formula  system  functional  remark  O K-edge absorption onset shift relative to the same atom without the defect [eV]  shift in the center of gravity of the O K-edge absorption relative to the same atom without the defect [eV]
am-InGaZnO4  O atom (of a hydroxyl; neighbours Ga at 1.89 Å (which has 4 O), Ga at 1.89 Å (4 O); H at 1.005 Å; 1.0 Å from the defect) at interstitial H (charge +1; as a hydroxyl; nearest metals Ga at 2.4 Å, Zn at 2.6 Å, Ga at 2.6 Å, Ga at 3.1 Å and Zn at 3.1 Å)  LAK with a full core hole on r2SCAN geometries  such values missed their lab check; a learned potential made the glass  1.92  1.30
amorphous In-Ga-Zn oxide (In:Ga:Zn = 1:1:2)  O atom (neighbours Zn at 1.90 Å (which has 3 O), Zn at 1.98 Å (4 O), Zn at 2.00 Å (4 O), In at 2.24 Å (6 O); 2.55 Å from the defect) at an O vacancy (charge +2; the missing O was bonded to 2 In and 2 Zn; nearest metals Zn at 2.1 Å, In at 2.1 Å, In at 2.5 Å, Zn at 2.7 Å and Zn at 3.3 Å)  LAK with a full core hole on r2SCAN geometries  such values missed their lab check; a learned potential made the glass  -0.25  -0.07
In-Zn-O in the amorphous phase (In:Zn at. ratio 1:3)  O atom (neighbours Zn at 1.87 Å (which has 3 O), Zn at 2.00 Å (5 O), Zn at 2.01 Å (4 O), In at 2.26 Å (6 O); 3.16 Å from the defect) at an O vacancy (charge 0; the missing O was bonded to 1 In and 3 Zn; nearest metals Zn at 1.7 Å, Zn at 1.8 Å, In at 2.0 Å, Zn at 2.4 Å and In at 3.3 Å)  LAK with a full core hole on r2SCAN geometries  such values missed their lab check; a learned potential made the glass  -0.49  0.13
amorphous In-Ga oxide (In:Ga = 1:1)  O atom (neighbours Ga at 1.82 Å (which has 4 O), Ga at 1.90 Å (4 O), In at 2.25 Å (5 O), In at 2.56 Å (7 O); 2.57 Å from the defect) at an O vacancy (charge +2; the missing O was bonded to 2 In and 1 Ga; nearest metals Ga at 2.5 Å, In at 2.5 Å, In at 2.6 Å, Ga at 2.7 Å and In at 3.4 Å)  r2SCAN with half a core hole  such values missed their lab check; a learned potential made the glass  -0.04  -0.18